Q: What does r²SCAN give for yttrium iron carbide (Y₂Fe₁₇C₃) (R3̄m)?
A: The elastic stiffness C11 is 254 GPa, the elastic stiffness C12 is 94.4 GPa, the elastic stiffness C13 is 96.5 GPa, the elastic stiffness C33 is 308 GPa, the elastic stiffness C44 is 77.2 GPa and the elastic stiffness C14 is -0.9 GPa.

Task: estimate the r²SCAN result for zinc phosphide (ZnP) (Pbca).
Answer: B/G ratio 1.56, speed of sound (longitudinal) 5.84 km s⁻¹, sound velocity v_T (shear mode) 3.44 km s⁻¹, mean sound velocity v_m 3.81 km s⁻¹, Debye temperature 440 K and κ_min 1.1 W m-1 K-1